Computed values

single F atom inserted into amorphous Ti$_{37}$Al$_{27}$C$_{36}$, average over simulation cells, zero-point energy not included by r²SCAN (remark: not checked against measurements; a cell of the glass isn't fully settled; for H in metallic glasses such barriers are mostly above the measured ones; a learned potential made the glass) → permeation activation energy E$_P$ per atom with respect to F$_2$ gas -2.49 eV